amorphous SiO2 with 1.4 free OH per nm², ligand transfer O* + GeF4 → O-GeF3* + F*, which hands F to a top Si atom (originally bonded to 4 O), 1.45 nm² cell
functional: transition-state theory on HSE06-D3(BJ)//r2SCAN+rVV10
remark: not checked against measurements; a higher saddle may lie on the way; one patch of a glass that a learned potential made; the saddle covers only a later part of the step; the site is in a strained three-membered ring; the surface is metastable, as it has a lower form
common logarithm of the reaction frequency per free site in s⁻¹ at 150 °C, gas supplied at 1 Torr: -0.8
common logarithm of the reaction frequency per free site in s⁻¹ at 250 °C, gas supplied at 1 Torr: -0.5
common logarithm of the reaction frequency per free site in s⁻¹ at 350 °C, gas supplied at 1 Torr: -0.3
base-10 logarithm of the forward rate constant in s⁻¹ at 150 °C, with the adsorbed state as the initial state: 5.8
base-10 logarithm of the forward rate constant in s⁻¹ at 250 °C, with the adsorbed state as the initial state: 7.0
base-10 logarithm of the forward rate constant in s⁻¹ at 350 °C, with the adsorbed state as the initial state: 7.9